DFT results

Compound	Symmetry	Method	Remark	Enthalpy of formation [eV/atom]
Zr₂ZnAl	I4/mmm, #139	SCAN	doubtful: it includes the strain energy of another functional's geometry	-0.41
SrAg2GaS4	I-42m	WC	doubtful: it includes the strain energy of another functional's geometry	-0.82
Au₆TaNbS₈	P4̄m2, #115	r2SCAN+D3(BJ)	-	-0.40
ScIn₂S₄Br	C2/m, #12	DFT (PBEsol)	-	-0.91
TaMo₈	I4/mmm, #139	r2SCAN+D3(BJ)-ATM	-	-0.06
PtAl4Si	P4/mmm	optB88-vdW	-	-0.51
CaHfN2	P4/nmm	DFT-LDA	doubtful: it includes the strain energy of another functional's geometry	-1.73
CsClF	I4/mmm	DFT (PBEsol)	-	-1.90
MgLa₂ZrO₆	R3, #146	SevenNet-l3i5 (machine-learned potential)	-	-3.27
ZrTiNbN3	P3m1	optB88-vdW	doubtful: it includes the strain energy of another functional's geometry	-1.67
BaMgZnSe₃	Cmcm, #63	rev-vdW-DF2	doubtful: it includes the strain energy of another functional's geometry	-1.36
Ti3Ru3GeSi2	P-62m	MS2	doubtful: it includes the strain energy of another functional's geometry	-0.72
Nb2Zn	I4/mmm	MS2	-	0.02
LiBeN	P6₃/mmc, #194	RPA@r2SCAN	-	-0.95
SrInAlGe₂	P3m1, #156	MACE-MPA-0 (machine-learned potential)	-	-0.31
Ba₄SrTe₅	R3̄m, #166	MS-PBEl	-	-1.90